DFT results

According to vdW-DF-cx, Pt$_2$PdZn$_4$ (space group I4/mmm) has a density of states within about 0.4 eV of the Fermi energy of 0.280 states/eV per atom.
At the PBEsol level, Sr$_2$Ru$_3$O$_8$ (1 1 0) (space group C2/m) (film 16.2 angstroms in thickness) shows a density of states within about 0.2 eV of the Fermi energy of 0.512 states/eV per atom, a spin polarization near the Fermi level of -24.62 % and a max. atomic spin moment m$_s$ of 0.752 μ_B.
According to PBEsol, the Tl2RuCl2Br4 (110) surface (space group C2/m, monoclinic) (thickness t = 5.7 Å) has a total magnetic moment per atom of 0.22 μ_B/atom.
According to r2SCAN, a Pt-on-Au substitution (Pt$_{\mathrm{Au}}$) (14-fold site) in CaY$_2$Au$_3$ (space group P4/mmm) (on 1 of 12 sublattice sites) has a substitution energy of -0.62 eV.
At the LDA level, GaB2N3 (space group Amm2) (remark: doubtful: it includes the strain energy of another functional's geometry) shows a formation energy referenced to the P$\bar{6}$m2 phases of BN and GaN of 93.02 meV atom⁻¹.
At the EAM (force field) level, Pd$_4$Ag$_3$ (0 0 1) (space group I4/mmm) (film 14.0 angstroms in thickness) shows a surface energy per unit area of 0.87 J/m².
At the PBEsol level, neutral Ta on the Mo site (Ta$_{\mathrm{Mo}}$) (site 5 of 5) in TaWMo$_{14}$ (space group P4/mmm) (32-atom supercell, referenced to the pure elements) shows a formation energy of -0.41 eV.
At the PET-OMat-S (machine-learned potential) level, a neutral Cd monovacancy (V$_{\mathrm{Cd}}$) in ordered Mg$_{0.5}$Cd$_{0.5}$Te (space group Pmn2$_1$) (32-atom supercell, referenced to the pure elements) shows a formation energy of 2.56 eV.